Calculated properties

| Formula | Space group | Case | Functional | Result |
|---|---|---|---|---|
| tetragonal hafnium zirconium carbide (HfZrC2) | P4/nmm | neutral zirconium-on-hafnium antisite defect, periodic cell with 32 atoms | PBEsol | mean outward displacement of first-shell atoms from the defect site 0.013 Å; max. displacement of host atoms 0.015 Å |
| AlSe | - | sheet | PBE+D3 | E_vac − E_VBM 5.73 eV |
| calcite-type GaBO3 | - | germanium on the gallium site, substitution level 1/8 | r2SCAN | substitution energy 3.28 eV |
| PdPb2 | I4/mcm | (101) surface, 11.1 Å film | PBEsol | mean NN distance 2.840 Å; separation of the film's two opposite outermost atomic planes 9.480 Å; minimum interatomic distance 2.738 Å |